When zincblende SnGe is calculated with r2SCAN, the energy of formation is 0.03 eV per atom.

When GeSSe (space group P3m1) is calculated with PBE+D3(BJ), the energy of formation is -0.25 eV per atom.

We ran MACE-MPA-0 (machine-learned potential) on InGaAlAs3 (space group Imm2) and found that its energy of formation is -0.34 eV per atom.

When Mg4Ni3 (space group C2/m) is calculated with PBEsol, the energy of formation is -0.03 eV per atom.

We ran PBEsol+D3(BJ) on AlGaN$_2$ (space group P3m1) (remark: doubtful: it includes the strain energy of another functional's geometry) and found that its energy of formation is -1.04 eV per atom.

When a freestanding sheet of TiZrTe$_2$P is calculated with r2SCAN (remark: doubtful: it includes the strain energy of another functional's geometry), the energy of formation is -1.12 eV per atom.

We ran rev-vdW-DF2 on SnGeSbGaTe$_5$ (space group P3m1) (remark: doubtful: it includes the strain energy of another functional's geometry) and found that its energy of formation is -0.17 eV per atom.

We ran SCAN on Zn4Te2SeS (space group P-42m) and found that its energy of formation is -0.64 eV per atom.

We ran PBE on In2Ga3AlAsP5 (space group P1) and found that its energy of formation is -0.37 eV per atom.

We ran PET-OMat-S (machine-learned potential) on In$_2$AlYN$_4$ (space group Cmmm) and found that its energy of formation is -0.52 eV per atom.

We ran r2SCAN on PrHg2 (space group P6/mmm) (remark: not the ground state; doubtful: it includes the strain energy of another functional's geometry) and found that its energy of formation is -0.67 eV per atom.

When W3AlC2 (space group P63/mmc) is calculated with PBEsol (remark: doubtful: it includes the strain energy of another functional's geometry), the energy of formation is 0.08 eV per atom.